Formula, Case, Method, Remark, "O 1s core-level binding energy (CLBE, from the surface's pre-adsorption vacuum level, aligned to one measured peak) [eV]", Binding energy offset of the oxygen 1s photoemission peak from the substrate's own peak [eV], Initial-state contribution to the O 1s core-level shift relative to the substrate peak [eV], ΔBE_final(O 1s) vs. substrate peak [eV]
"SiO2 (amorphous, 4.1 surface OH per nm²)", "surface O atom (bonded to Si, and to Si of the adsorbate; 0.4 Å below the adsorbate-free surface's top heavy atom) beside the adsorbed product of the step O-H* + SiMe3Cl → O-SiMe2Cl* + CH4, coverage 0.69 per nm²", r²SCAN ΔSCF on r²SCAN+rVV10 geometries, "its lab check passed, but had no case like this; one small patch, and a learned potential made the glass; the surface is metastable, as it has a lower form; the product may have lower forms", 538.09, -0.12, -0.14, 0.02